First-principles data

[rev-vdW-DF2] C(CH3)(NCH3)N(CH3)Si ring adsorbed on Ru(10-11) (remark: a pose with a barely broken bond is lower; some starts fell apart, so it may be short-lived): net QTAIM charge on the adsorbate = 0.00 e, work function shift on adsorption at 1 adsorbate per 0.93 nm² = -1.07 eV, highest harmonic vibrational frequency of the adsorbate = 3009 1/cm